1. otherwise uncovered silicon (001) surface with 2×1 periodicity, reaction H* + H* → H2(g) (recombinative desorption) at the two atoms of one dimer (Si-H and Si-H), slab model with a 2.36 nm² lateral cell: transition-state theory on r2SCAN+rVV10 (remark: this method missed its lab check on barriers) log10 of the rate coefficient for crossing the barrier, in s⁻¹, at 400 °C -4.5, log10 of the rate coefficient for crossing the barrier, in s⁻¹, at 600 °C -0.4, log10 of the rate coefficient for crossing the barrier, in s⁻¹, at 800 °C 2.2, log10 of the rate coefficient for crossing the barrier, in s⁻¹, at 1000 °C 4.0
2. α-cristobalite SiO2(101) with 4.9 single silanols per nm², reaction O-SiH2(NHtBu)* → O-SiH2(NH2)* + Me2C=CH2 (alkene elimination; following O-H* + SiH2(NHtBu)2 → O-SiH2(NHtBu)* + tBuNH2; the grafted Si is bonded to one O of the surface), 1.63 nm² cell: transition-state theory on HSE06-D3(BJ)//r2SCAN+rVV10 (remark: not checked against measurements) log10 of the rate coefficient for crossing the barrier, in s⁻¹, at 100 °C -13.2, log10 of the rate coefficient for crossing the barrier, in s⁻¹, at 200 °C -7.7, log10 of the rate coefficient for crossing the barrier, in s⁻¹, at 300 °C -4.0, log10 of the rate coefficient for crossing the barrier, in s⁻¹, at 400 °C -1.4
3. hydroxylated α-Al2O3(0001), with 15.3 bridging OH per nm², reaction O-H* + SiH3(NSi2H6) → O-SiH3* + disilazane (first ligand exchange), 1.37 nm² cell: transition-state theory on r2SCAN+rVV10 (remark: this method missed its lab check on barriers) log10 of the rate constant in s⁻¹ from the adsorbed state at 100 °C 2.4, log10 of the rate constant in s⁻¹ from the adsorbed state at 200 °C 4.4, log10 of the rate constant in s⁻¹ from the adsorbed state at 300 °C 5.6, log10 of the rate constant in s⁻¹ from the adsorbed state at 400 °C 6.5
4. otherwise H-covered Si(001)-2×1, with its top layer of Ge, reaction SiHCl* → Si* + HCl(g) (elimination from an adsorbed fragment; the group's Cl leaves with one of its own H atoms) bridging neighbouring atoms of two dimers in one row (Ge and Ge), 2.36 nm² cell: transition-state theory on HSE06-D3(BJ)//r2SCAN+rVV10 (remark: not checked against measurements) log10 of the rate coefficient for crossing the barrier, in s⁻¹, at 400 °C -6.6, log10 of the rate coefficient for crossing the barrier, in s⁻¹, at 600 °C -1.8, log10 of the rate coefficient for crossing the barrier, in s⁻¹, at 800 °C 1.1, log10 of the rate coefficient for crossing the barrier, in s⁻¹, at 1000 °C 3.2
5. otherwise H-passivated 4H-SiC(112̄0), reaction PH2* → PH* + H* (decomposition of an adsorbed fragment; the group's H moves to a surface C atom that is bonded to its site) at two bonded surface atoms (Si-PH2 and bare C), slab model with a 1.07 nm² lateral cell: transition-state theory on RPBE//r2SCAN+rVV10 (remark: r2SCAN+rVV10 missed its lab check on barriers) log10 of the rate coefficient for crossing the barrier, in s⁻¹, at 1100 °C 9.7, log10 of the rate coefficient for crossing the barrier, in s⁻¹, at 1350 °C 10.2, log10 of the rate coefficient for crossing the barrier, in s⁻¹, at 1600 °C 10.6
6. clean Si(001)-2×1 with a single As atom at the nearest non-bonded equivalent surface site, reaction SiH4(g) → SiH3* + H* (dissociative adsorption) at the two atoms of one dimer (bare Si and bare Si), slab model with a 2.36 nm² lateral cell: transition-state theory on HSE06-D3(BJ)//r2SCAN+rVV10 (remark: r2SCAN+rVV10 missed its lab check on barriers) log10 of the rate constant in s⁻¹ from the adsorbed state at 800 °C 10.5, log10 of the rate constant in s⁻¹ from the adsorbed state at 1000 °C 10.8
7. (111)-oriented germanium in which every top surface atom carries one H atom, etch step (*Ge)3Ge(OH) + HF(g) → (*Ge)2GeF(OH) + *GeH (HF breaking the Ge-Ge back bond), simulation box with 1.25 nm² in-plane area: transition-state theory on RPBE//r2SCAN+rVV10 (remark: r2SCAN+rVV10 missed its lab check on barriers) log10 of the rate constant in s⁻¹ for reaction from the adsorbed state at 25 °C -22.7, log10 of the rate constant in s⁻¹ for reaction from the adsorbed state at 250 °C -7.5
8. pristine monoclinic HfO₂(1̄11), ligand transfer O* + NbCl5 → O-NbCl4* + Cl*, which hands Cl to a top Hf atom (originally bonded to 6 O), periodic surface cell, 1.31 nm² in area: transition-state theory on ωB97M-V//r2SCAN+rVV10 (remark: not checked against measurements; a higher saddle may lie on the way) log10 of the rate constant (s⁻¹) from the adsorbed state at 150 °C 7.5, log10 of the rate constant (s⁻¹) from the adsorbed state at 250 °C 8.5, log10 of the rate constant (s⁻¹) from the adsorbed state at 350 °C 9.1
9. β-Si3N4(0001) with 6.0 NH2 and 6.0 NH per nm², etch step (*N)2(*NH)Si(OCH3) + HF(g) + H2O(g) → (*N)2SiF(OCH3)···*NH2 + H2O(g) (HF adding across the Si-N back bond (to *NH), with H2O as the proton's relay), 1.50 nm² cell: transition-state theory on RPBE//r2SCAN+rVV10 (remark: r2SCAN+rVV10 missed its lab check on barriers; the products lie above the transition state) log10 of the rate constant in s⁻¹ for reaction from the adsorbed state at 25 °C -11.4, log10 of the rate constant in s⁻¹ for reaction from the adsorbed state at 250 °C -1.3, log10 of the rate constant in s⁻¹ for reaction from the adsorbed state at 600 °C 4.0
10. a-InGaZnO₄ slab with a surface OH concentration of 6.9 per nm², reaction O-H* + SnMe4 → O-SnMe3* + CH4 (first ligand exchange), simulation box cross-sectional area: 1.16 nm2: transition-state theory on r2SCAN+rVV10 (remark: this method missed its lab check on barriers; one patch of a glass that a learned potential made) log10 of the rate constant (s⁻¹) for reaction from the adsorbed state at 100 °C -1.2, log10 of the rate constant (s⁻¹) for reaction from the adsorbed state at 200 °C 1.7, log10 of the rate constant (s⁻¹) for reaction from the adsorbed state at 300 °C 3.6, log10 of the rate constant (s⁻¹) for reaction from the adsorbed state at 400 °C 4.9